Calculated properties

compound & space group & case & method & remark & result \\
\hline
Zn$_{3}$Sb$_{4}$O$_{6}$F$_{6}$(310) surface & I-43m & outermost layer F (out of O$_{2}$F$_{2}$), subsurface O (out of O$_{2}$F$_{2}$), Sb, Zn$_{2}$F$_{2}$, Sb, OF$_{2}$ (out of O$_{2}$F$_{2}$) and ZnO$_{2}$, from the bulk band edges & HSE06 & - & electron affinity 4.0 eV \\
Rb8Fe2O7 & P21/c & (010) surface, ending in Rb over Rb, O, FeO2, Rb, Rb, O, Rb, Rb, FeO2, O, Rb, Rb, Rb, Rb, O, FeO2, Rb and Rb, from the bulk band edges & r2SCAN+U & - & electron affinity -0.2 eV \\
indium(III) oxide (In$_{2}$O$_{3}$) & Ia-3 & vacancy-assisted diffusion of substitutional Mg on In sites, bixbyite, -4 charge state & r2SCAN & The guest and the vacancy have formal charges of one sign, so they may repel, and be kept together only by the definition & migration barrier (in all three dimensions) 1.98 eV; top of the highest hop in which the guest moves 1.54 eV \\
boron subphosphide (B$_{6}$P) & R-3m & Ge$_{P}$ & r2SCAN with HSE06 band edges & - & emission width at 300 K (electron capture at charge 0) 0.33 eV \\
chalcopyrite beryllium silicon nitride & - & - & r2SCAN with HSE06 band edges & - & p type limit above valence band 1.64 eV; n type limit below conduction band -0.02 eV \\
gallium iodate (Ga(IO$_{3}$)$_{3}$) & P6$_{3}$ & (10-10) surface, outermost layer O, subsurface O, I and O, from the bulk band edges & HSE06 & - & electron affinity 4.4 eV \\
gallium(III) oxide (Ga$_{2}$O$_{3}$) & C2/m & interstitial Zn diffusion, β-phase, +2 charge state & r2SCAN & - & migration barrier (along [0 1 0]) 0.55 eV; upper bound on the migration barrier (within the (2 0 -1) plane) 1.29 eV; upper bound on the migration barrier (in all three dimensions) 1.44 eV \\
KZn(BH4)Cl2 & P21/m, monoclinic & (100) slab, outermost layer half a plane of K, subsurface H and Cl, from the bulk band edges & r2SCAN & - & ionization potential 5.8 eV \\